DFT results

r²SCAN run on Gd4LiN3O2 (C2/m) finished: volume = 14.8 A^3/atom
r²SCAN run on manganese cobalt nickel germanide (Mn2Co3NiGe2) (Pn-3m) finished: site magnetic moment (max.) = 3.41 μB, μ_0M_s = 1.36 T, Fermi-level spin polarization magnitude = 100 %, energy by which FM order is favored over the best competing order = 172 meV per magnetic atom
HSE run on potassium sodium mercury chloride (KNaHg2Cl6) (Pmn21) finished: calculated Eg = 3.84 eV
r2SCAN+rVV10 run on rubidium thallium nickel sulfide (RbTlNi3S4) (Fmm2) finished: net magnetic moment μ = 0.00 Bohr magnetons per atom